Calculated properties

[r2SCAN] scandium iron cobalt carbide ScFeCo2C (space group P4/mmm): volume = 11.1 Å³/atom
[r2SCAN] Cr-Ni compound CrNi5 (space group P-62m), substitutional Mn on the Ni site (MnNi) (next to 3 Cr and 9 Ni), 1 of 30 replaced: substitution energy = -0.02 eV
[evGW@r²SCAN] Tl3BO3 (space group P63/m), substitutional Ga on the B site (GaB), 1 of 4 replaced: calculated widest gap near the Fermi level = 2.080 eV, calculated gap between filled and empty levels = 2.080 eV
[PBEsol] titanium vanadium germanide TiVGe (space group Pnma), (001) face, slab thickness = 12.0 Å: calculated band gap = 0.00 eV